Calculated properties

DFT-LDA gives a slab cut parallel to the (111) plane of CoSi2 (about 12 Å thick) a density of states within about 0.2 eV of the Fermi level of 0.518 states/eV per atom.
GGA-PBEsol predicts that a neutral vacant yttrium site (VY) in YB4 (P4/mbm) (40-atom cell) has a density of states within about 0.4 eV of the Fermi level of 0.143 states/eV per atom.
GGA-PBEsol predicts that a (110)-oriented surface of ordered Zn0.5Cd0.5Te (I-42d) (4.5 Å film) has an electron affinity of 3.25 eV.
GFN1-xTB (tight binding) gives HfZr3Se2S6 (C2) (remark: doubtful: the cell and its end members may not have kept one structure) an energy of mixing from HfZr3S8 and HfZr3Se8 in the C222 structure of -13.46 meV/atom.
DFT-LDA predicts that a (100)-oriented surface of Hf5NbN6 (C2/m) (14.2 Å film) has a computed band gap of 0.00 eV.
GFN1-xTB (tight binding) predicts that ordered Ga0.5Al0.5As0.75Sb0.25 (Pmm2) has an elastic Debye temperature of 272.8 K.
GGA-PBEsol predicts that the neutral nitrogen interstitial (N(i)) in Li3Cu2O4 (C2/m) (27-atom cell) has a largest shift of a host atom of 0.779 Å.
GGA-PBEsol gives a (010)-oriented surface of KHS (P21/m) (9.7 Å film) an electron affinity of 1.79 eV.
DFT-LDA predicts that Zr2Ni (I4/mcm) (under +1.2% of biaxial strain in the (001) plane) has a density of states within about 0.4 eV of the Fermi level of 1.067 states/eV per atom.
vdW-DF-cx predicts that a sheet of WMoTe4 (Cm) (1 layer) has an electron affinity of 3.73 eV.
GGA-PBE predicts that LaYO3 (P21/m) has a volume of 15.2 Å³ per atom.
HSE06@PBE predicts that HfZr3O8 (P1) has a computed widest gap near the Fermi level of 5.627 eV and a computed gap between filled and empty levels of 5.627 eV.
mBJ predicts that Lu2TaNbO8 (P2) (remark: doubtful) has a mean electron mass of 3.48 electron masses.
DFT-LDA gives Ta2O5 (Pmmn) a computed band gap of 1.96 eV. Experimentally, Ta2O5 (phase not stated) has a band gap of 3.85 eV (crystalline).
revPBE gives the (001) surface of TiAl4 (Immm) (21.1 Å film) a density of states within about 0.2 eV of the Fermi level of 0.772 states/eV per atom.
GGA-PBE predicts that a (100)-oriented surface of SrZrAg2Ga2 (Imm2) (8.6 Å film) has a mean distance to the nearest neighbour of 2.739 Å, a distance between the film's outermost nuclei of 6.806 Å and a shortest distance between two atoms of 2.581 Å.